Calculated properties

Within LAK on r²SCAN geometries, an O atom (bonded to 2 In and 2 Zn; 2.73 Å from the defect) at interstitial H (charge -1; as a hydroxyl; nearest metals Zn at 2.4 Å, Zn at 2.5 Å, Zn at 2.5 Å, Zn at 2.5 Å and In at 3.1 Å) in amorphous In-Zn mixed oxide with a molar In-to-Zn ratio of 1:2 (remark: such values missed their lab check; a learned potential made the glass; it may ionize in a larger cell; metals trap two of the electrons, and in HSE06 such forms are almost never as stable as charge +1; includes a lasting rearrangement of the glass) is found to have a NQCC C_Q for ¹⁷O of -1.82 MHz.

Within spin-polarized r²SCAN+rVV10 on geometries relaxed without spin, a wurtzite Al0.67Sc0.33N(0001) film sandwiched between two Pt(111) electrodes under short-circuit boundary conditions (8 cation planes thick, ordered alloy with zigzag chains of the rarer cation, fcc Pt strained to fit the film, abrupt single-domain model, polarized from bottom to top, with one added N atom in the layer of cation plane 4 from the bottom, one per 55 Å², neutral cell) (remark: not checked against measurements) is found to have a formation energy of the inserted nitrogen atom relative to N2 at 0 K, uncorrected of 3.09 eV.

A defect pair of a substitutional Mg impurity at the In site and a P-on-In antisite in InP (charge 0, spin 1/2, about C1 symmetry, nucleus: In with 4 P at 2.54 to 2.61 Å, 6.43 Å from the atom with the most spin) was studied in DD-PBE0 on HSE06 geometries (remark: the isotropic part lacks core polarization), where its indium-115 isotropic HFC constant equals 128 MHz and its b(¹¹⁵In) (A∥ = a + 2b) equals 5.78 MHz.

the reaction Ni(dmap)2(g) + 1/2 [Al(N(CH3)2)3]2(g) → Ni(s) + Al(N(CH3)2)2(dmap)(g) + Hdmap(g) + CH3NCH2(g) (Hdmap: 1-dimethylamino-2-propanol, dmap: 1-dimethylamino-2-propoxide) was studied in ωB97M(2) with measured sublimation enthalpies (remark: the same calculation in ωB97M-V missed its lab check), where its enthalpy change of the reaction at 298 K equals 0.83 eV.

Within HISS, a defect pair of a substitutional N impurity at the O site and a substitutional N impurity at the O site in monoclinic HfO2 (space group P2_1/c) (on the O site with 3 Hf neighbours at a mean 2.08 Å and the O site with 3 Hf neighbours at a mean 2.08 Å, net spin 1 μB at charge +1 and 0 μB at charge 0) (remark: it has rearranged away from the named sites; one charge is never the lowest (negative U); such values missed their lab check) is found to have a FWHM at 0 K of the luminescence from electron capture by a centre of charge +1 of 0.44 eV.

Within harmonic transition-state theory on r²SCAN+rVV10//rev-vdW-DF2, the reaction Al(CH3CH(CH2)CH3)3* → Al(CH3CH(CH2)CH3)2* + CH3CH(CH2)CH3* on Al-terminated θ-CuAl2(001) precovered with 2.7 (Cp) per nm² (1.83 nm² cell) (remark: the same calculation in rev-vdW-DF2 missed its lab check on clean surfaces' barriers; the barrier may be too high, as the path starts above the reactants' lowest state; a lower path, on which other bonds change too, may exist; may be too fast, as any rise to the separated fragments isn't counted) is found to have a lg(k_fwd/s⁻¹) at 200 °C of -5.2, a lg(k_fwd/s⁻¹) at 300 °C of -2.1, a lg(k_fwd/s⁻¹) at 400 °C of 0.1 and a log10 of the reactive sticking probability at 300 °C, assuming no blocking by the layer of -10.3.

An O atom (bonded to 3 In and 1 Zn; 2.97 Å from the defect) at an O vacancy (charge 0; the missing O was bonded to 2 In and 2 Zn; nearest metals Zn at 1.5 Å, In at 1.9 Å, In at 2.0 Å, Zn at 2.9 Å and Zn at 3.5 Å) in amorphous oxide with a metal composition of In:Ga:Zn = 5:1:3 was studied in r2SCAN meta-GGA (remark: not checked against measurements; a learned potential made the glass; the structure isn't a minimum in HSE06; with the core hole its sign may differ), where its ΔEB(O 1s, initial state) with respect to the pristine-film O average equals 0.12 eV and its defect-induced initial-state shift in the O 1s binding energy of the same atom equals -0.02 eV.

the decomposition of surface-bound SiH4 to surface-bound SiH3 and H on Mo(110) with 2.7 coadsorbed N(CH3)2 per nm² (1.12 nm² cell) was studied in optB88-vdW//rev-vdW-DF2 (remark: the same calculation in rev-vdW-DF2 missed its lab check on clean surfaces' barriers), where its Ea of the reverse step, with the products adsorbed apart as the reference equals 0.43 eV and its apparent activation energy relative to the gas-phase reactant equals -2.34 eV.